According to r²SCAN, In2AlP2As (I-4m2, No. 119) (+0.8% (001) biaxial strain) has a lowest optical phonon at the zone centre (negative if imaginary) of 60.14 cm⁻¹, a mean lattice thermal conductivity at 300 K of 22.18 W/(m K), a lattice thermal conductivity across the c axis at 300 K of 25.76 W/(m K) and a mean lattice thermal conductivity at 300 K with a single isotope of each element of 22.22 W/(m K).
At the PBEsol level, AgAlGeO4 (I-4, No. 82) shows a lowest optical phonon at the zone centre (negative if imaginary) of 64.67 cm⁻¹, a mean electronic relative permittivity of 3.383, a lattice thermal conductivity along the c axis at 300 K of 2.225 W/(m K), a mean lattice thermal conductivity at 300 K with a single isotope of each element of 2.206 W/(m K) and a long-wavelength refractive index (mean over directions) of 1.839.
At the EAM (force field) level, ZrPd3Au2 (Cmmm) (-1% biaxial strain in the (001) plane) shows a lowest optical phonon at the zone centre (negative if imaginary) of 75.30 cm⁻¹.
According to PBEsol, EuC2 (I4/mmm, No. 139) (+2% (001) biaxial strain) has a lowest optical phonon at the zone centre (negative if imaginary) of 218.1 cm⁻¹.
According to r²SCAN, KZrPO5 (C2/c) has a lowest optical phonon at the zone centre (negative if imaginary) of 52.16 cm⁻¹, a mean electronic relative permittivity of 3.229 and a long-wavelength refractive index (mean over directions) of 1.797.
At the PBEsol level, BaIr2Sb2 (I4/mmm, No. 139) shows a lowest optical phonon at the zone centre (negative if imaginary) of 72.84 cm⁻¹, a resistivity from phonons at 300 K (in the basal plane) of 63.98 μΩ cm, a resistivity from phonons at 300 K (along c) of 41.25 μΩ cm, an electron-phonon coupling constant λ of 0.615 and an electrons' mean free path at 300 K of 3.479 nm.
At the PET-OMAD-S (machine-learned potential) level, Mg2CuAlSe4 (I-42m) (+3% biaxial strain in the (100) plane, other dimensions held) shows a lowest optical phonon at the zone centre (negative if imaginary) of 68.99 cm⁻¹.
According to HSE06, Ga2SbP (I-42d) has a lowest optical phonon at the zone centre (negative if imaginary) of 74.94 cm⁻¹.
According to PBEsol, Ir3Rh (Pm-3m, No. 221) has a lowest optical phonon at the zone centre (negative if imaginary) of 144.4 cm⁻¹, an electron-phonon coupling constant λ of 0.402 and an electrons' mean free path at 300 K of 8.201 nm.
At the PBEsol level, ordered Cs0.5K0.5LaO2 (P-6m2, No. 187) shows a lowest optical phonon at the zone centre (negative if imaginary) of 34.19 cm⁻¹, a mean electronic relative permittivity of 3.990, a mean lattice thermal conductivity at 300 K of 3.852 W/(m K), a lattice thermal conductivity across the c axis at 300 K of 4.805 W/(m K), a lattice thermal conductivity along the c axis at 300 K of 1.946 W/(m K) and a mean lattice thermal conductivity at 300 K with a single isotope of each element of 3.859 W/(m K).
At the r²SCAN level, Cu2CdGeSeTe3 (Cm) shows a lowest optical phonon at the zone centre (negative if imaginary) of 44.81 cm⁻¹.
According to PBEsol, LaInO3 (P6_3/mmc, No. 194) (-2.4% (0001) biaxial strain) has a lowest optical phonon at the zone centre (negative if imaginary) of 65.86 cm⁻¹.
At the HSE06 level, NaRuF6 (P312, No. 149) shows a lowest optical phonon at the zone centre (negative if imaginary) of 73.10 cm⁻¹.
According to r²SCAN, KLiRbIrH6 (F-43m, No. 216) has a lowest optical phonon at the zone centre (negative if imaginary) of -353.4 cm⁻¹, a mean electronic relative permittivity of 3.341, a long-wavelength refractive index (mean over directions) of 1.828 and a birefringence (extraordinary less ordinary index) of 0.000.
According to r²SCAN, PdSe2 (Pa-3, No. 205) (under 16 GPa pressure) has a lowest optical phonon at the zone centre (negative if imaginary) of 58.35 cm⁻¹.
At the r²SCAN level, Ga2B4As3Sb3 (P3m1, No. 156) (+1% (0001) biaxial strain) shows a lowest optical phonon at the zone centre (negative if imaginary) of 50.67 cm⁻¹.